First-principles data

rock-salt NNb by DFT (LDA) => electronic density of states near the Fermi level (within about 0.4 eV) 0.544 states/eV per atom
NiZnSn2 (space group P-3m1), under -2% of biaxial strain in the (0001) plane by DFT (PBE) => electronic density of states near the Fermi level (within about 0.4 eV) 0.401 states/eV per atom
CN2Ta3 (space group R32, No. 155), Bi_Ta center, site fraction 1/12 by DFT (PBEsol) => electronic density of states near the Fermi level (within about 0.4 eV) 0.305 states/eV per atom
Fe2Ni3 (space group R-3m) by DFT (PBEsol) => electronic density of states near the Fermi level (within about 0.4 eV) 1.253 states/eV per atom, spin polarization near E_F -49.36 %, largest atomic spin magnetic moment 2.524 Bohr magnetons
β-AlLi (space group Fd-3m, No. 227) by rSCAN => electronic density of states near the Fermi level (within about 0.4 eV) 0.135 states/eV per atom
Hf3MoN4 (space group Pmn21), Nb substituting for Hf (site 1 of 3), 8.33% Nb by DFT (LDA) => electronic density of states near the Fermi level (within about 0.4 eV) 0.367 states/eV per atom
Ni4PtRuSi6 (space group I-42m, No. 121) by DFT (PBEsol) => electronic density of states near the Fermi level (within about 0.4 eV) 0.488 states/eV per atom
ScRu2 (space group P63/mmc) by DFT (r2SCAN) => electronic density of states near the Fermi level (within about 0.4 eV) 0.988 states/eV per atom
L11 CuPt (space group R-3m, No. 166), neutral Pt_Cu center, 32-atom supercell by DFT (PBE) => electronic density of states near the Fermi level (within about 0.4 eV) 0.597 states/eV per atom
NbSi6TaTi (space group P2, No. 3), In_Si center (next to 1 Nb, 5 Si, 1 Ta and 3 Ti), site fraction 1/24 by DFT (PBE) => electronic density of states near the Fermi level (within about 0.4 eV) 0.293 states/eV per atom
IrPt7 (space group Cmmm, No. 65), neutral V_Pt center (site 2 of 3), 32-atom supercell by DFT (PBEsol) => electronic density of states near the Fermi level (within about 0.4 eV) 1.442 states/eV per atom
Ge3Si2Sn (space group P3m1, No. 156), neutral Ge_Sn center, 24-atom supercell by DFT (PBE) => electronic density of states near the Fermi level (within about 0.4 eV) 0.066 states/eV per atom